ωB97M-V without VV10//ωB97X-D3(BJ) run on gaseous CH2=CMeCOOMe, name: methyl methacrylate finished: dipole moment = 1.76 D, mean static electronic polarizability = 10.6 Å³
PBE0-D3(BJ) run on gaseous Y(Me-amd)3, Me-amd: N,N'-dimethylacetamidinato finished: dipole moment = 0.02 D, HOMO energy = -5.34 eV, theoretical HOMO-LUMO gap = 5.02 eV, zero-point energy = 1027.3 kJ/mol, standard entropy at 298 K = 767 J/(mol K), harmonic wavenumber of the strongest infrared band = 1602 cm-1